{"compound": "4H-SiC", "space_group": "P63mc", "system": "interstitial Au, net spin 1 μB at charge 0 and 0 μB at charge -1, in a metastable form at charge 0", "method": "HISS", "remark": "one charge is never the lowest (negative U); such barriers missed their lab check, and real ones can be far lower", "classical capture barrier from the configuration-coordinate curves (electron capture at charge 0) [eV]": 0.32, "Marcus capture barrier (electron capture at charge 0) [eV]": 0.21, "Marcus capture barrier (hole capture at charge -1) [eV]": 2.01}
{"compound": "monoclinic hafnium dioxide", "space_group": "P21/c", "system": "interstitial Ta atom, total spin moment of 1 μB in the 0 charge state and 0 μB in the -1 charge state", "method": "HISS", "remark": "such barriers missed their lab check, and real ones can be far lower", "classical capture barrier from the configuration-coordinate curves (electron capture at charge 0) [eV]": 0.01, "Marcus capture barrier (electron capture at charge 0) [eV]": 0.01}